rhombohedral Na6Sb7S13 in R-3 by r2SCAN+rVV10 => calculated energy band gap 0.00 eV
orthorhombic MnCoB in Fmmm by DFT (PBE) => calculated energy band gap 0.00 eV